Simulation summary

Sn2GeSi5 (space group P-42m), neutral Si vacancy (next to 1 Ge, 1 Si and 2 Sn), 32-atom cell, from the pure elements by DFT (PBEsol) => ΔEf 2.0 eV
NbWAl6 (space group P4/mmm, No. 123), neutral Al vacancy (next to 8 Al and 4 W), pure-element reservoirs, 32-atom supercell by optB88-vdW (remark: doubtful: it includes the strain energy of another functional's geometry) => ΔEf 0.0 eV